Computed values

We ran r²SCAN+D3(BJ) on triclinic Ga₃AsPSb (P1) (remark: doubtful: it includes the strain energy of another functional's geometry) and found that its formation energy referenced to the Imm2 phases of Ga₃As₂Sb and Ga₃P₂Sb is 1.371 meV/atom.